r2SCAN+rVV10 run on Na₂Bi₂Al₃F₁₇ (space group C2/m) finished: formation energy = -3.31 eV per atom
GGA-PBE run on KTiI₃ (space group Cmcm) finished: formation energy = -0.96 eV per atom
GGA-PBE run on ErRhAl (space group Pnma) finished: volume = 18.9 Å³ per atom
r²SCAN run on LuNiP (space group P6̄m2) finished: net magnetic moment = 0.00 μB per atom
r²SCAN run on RbTiF₄ (space group Cmcm) finished: formation energy = -3.51 eV per atom
DD-r2SCANH run on V₂O₅ (space group C2/m) finished: excess of the least direct gap over the band gap by DD-r2SCANH = 0.18 eV
GGA-PBE run on YCu5S4 (space group C2/c) finished: net magnetic moment = 0.00 μB per atom
GGA-PBE run on WC (space group Fm-3m) finished: calculated band gap = 0.00 eV [measured: band gap = 0 eV (cubic, a metal, no gap)]